crystal	symmetry	method	result	experimental value
NiPt2Ag	R-3m	DFT (r2SCAN)	density 15.62 g/cm³; cohesive energy 4.81 eV/atom; states at Fermi level 0.57 per eV per atom	-
PbMn4O7(SeO3)	P1	r²SCAN+U+rVV10	density 5.31 g/cm³; energy above competing phases 84 meV/atom	-
Mg2Zr3N5	Immm	DFT-PBEsol	density 5.75 g/cm³; energy above competing phases 11 meV/atom; states at Fermi level 0.13 per eV per atom	-
La2PtO4	I4/mmm	DFT (r2SCAN)	density 8.51 g/cm³; energy above competing phases 79 meV/atom; cohesive energy 6.32 eV/atom	-
titania	Pnnm	DFT (r2SCAN)	density 3.79 g/cm³; energy above competing phases 101 meV/atom; cohesive energy 6.68 eV/atom	TiO2 (phase not stated): density = 4.25 g/cm³ (theoretical density), cohesive energy = 6.45 eV per atom (heats of formation)
indium vanadate	P-1	r²SCAN+rVV10	density 4.41 g/cm³; energy above competing phases 36 meV/atom; cohesive energy 5.44 eV/atom	InVO4 (phase not stated): density = 4.61 g/cm³ (crystalline phase)
MgCd3Te4	I-42m	r²SCAN+rVV10	density 5.28 g/cm³; energy above competing phases 2 meV/atom; cohesive energy 2.62 eV/atom	-
ordered In1.75Ga0.25O3	C2/c	DFT (r2SCAN)	density 6.98 g/cm³; energy above competing phases 19 meV/atom; cohesive energy 4.55 eV/atom	-
GaAl2Se3	P6_3/mcm	r²SCAN+D4	density 3.99 g/cm³; energy above competing phases 58 meV/atom	-
RaCu2ThS4	C2/m	DFT (r2SCAN)	density 6.04 g/cm³; energy above competing phases 8 meV/atom; cohesive energy 4.94 eV/atom	-
YbNiRhAs2	P4/nmm	DFT (r2SCAN)	density 9.76 g/cm³; energy above competing phases -13 meV/atom; cohesive energy 4.45 eV/atom; states at Fermi level 0.77 per eV per atom	-
CsNi12N4	P4/mmm	DFT (r2SCAN)	density 5.81 g/cm³; energy above competing phases 105 meV/atom; cohesive energy 4.39 eV/atom; states at Fermi level 0.42 per eV per atom	-
CoGa2Al	Cmmm	DFT (r2SCAN)	density 6.03 g/cm³; energy above competing phases 63 meV/atom; cohesive energy 3.71 eV/atom; states at Fermi level 0.38 per eV per atom	-
Si33C31	P3m1	DFT (r2SCAN)	density 3.20 g/cm³; energy above competing phases 44 meV/atom; cohesive energy 6.34 eV/atom; states at Fermi level 0.03 per eV per atom	-
KSr2La2BiCu3O10	P-1	DFT (r2SCAN)	density 6.25 g/cm³; energy above competing phases 25 meV/atom; cohesive energy 5.04 eV/atom	-
PdPtInPb	Cmcm	DFT-PBEsol	density 13.48 g/cm³; energy above competing phases 48 meV/atom; states at Fermi level 0.38 per eV per atom	-
YCuOTe	P4/nmm	DFT (r2SCAN)	density 6.60 g/cm³; energy above competing phases 43 meV/atom; cohesive energy 5.30 eV/atom	-
Sr10Ce2Cu3O6N6	C2/m	DFT (r2SCAN)	density 5.43 g/cm³; energy above competing phases 47 meV/atom; cohesive energy 4.90 eV/atom; states at Fermi level 0.31 per eV per atom	-
CsZn3I7	P3m1	r²SCAN+rVV10	density 4.76 g/cm³; energy above competing phases 40 meV/atom; cohesive energy 2.31 eV/atom	-
Mg4Rh6PtAs6	Im-3m	DFT (r2SCAN)	density 8.40 g/cm³; energy above competing phases 38 meV/atom; cohesive energy 4.34 eV/atom; states at Fermi level 0.33 per eV per atom	-
copper thiophosphate	I-42m	r²SCAN+rVV10	density 4.28 g/cm³; energy above competing phases 7 meV/atom; cohesive energy 3.90 eV/atom	-
Pb2CdS3	P2_1/m	r²SCAN+rVV10	density 7.17 g/cm³; energy above competing phases 29 meV/atom; cohesive energy 3.47 eV/atom	-
BSe	R3m	rev-vdW-DF2	density 4.57 g/cm³; energy above competing phases 30 meV/atom	-
Be7O6S	R3	r²SCAN+rVV10	density 2.92 g/cm³; energy above competing phases 163 meV/atom; cohesive energy 5.97 eV/atom	-
K4MgO3	Cc	r²SCAN+rVV10	density 2.27 g/cm³; energy above competing phases 151 meV/atom; cohesive energy 3.29 eV/atom	-
TcGe	P213	DFT (r2SCAN)	density 9.76 g/cm³; energy above competing phases 14 meV/atom; cohesive energy 5.23 eV/atom; states at Fermi level 0.76 per eV per atom	-
lead metaniobate	C2/c	DFT (r2SCAN)	density 6.82 g/cm³; energy above competing phases -15 meV/atom; cohesive energy 6.22 eV/atom	PbNb2O6 (phase not stated): density = 6.6 g/cm³ (298 K)
LiLaLuBiO6	P2_1	DFT (r2SCAN)	density 7.86 g/cm³; energy above competing phases 48 meV/atom; cohesive energy 5.47 eV/atom	-
cesium titanium(IV) iodide	Fm-3m	DFT (r2SCAN)	density 4.52 g/cm³; energy above competing phases -46 meV/atom; cohesive energy 2.84 eV/atom	-
Sb7Te	P3m1	DFT (LDA)	density 6.75 g/cm³; energy above competing phases 119 meV/atom; states at Fermi level 0.33 per eV per atom	-
Y4CoAu3Pb4	P-43m	DFT (r2SCAN)	density 9.94 g/cm³; energy above competing phases 44 meV/atom; cohesive energy 4.25 eV/atom; states at Fermi level 0.17 per eV per atom	-
SiB3O6	Pa-3	DFT (r2SCAN)	density 1.72 g/cm³; energy above competing phases 81 meV/atom; cohesive energy 6.56 eV/atom	-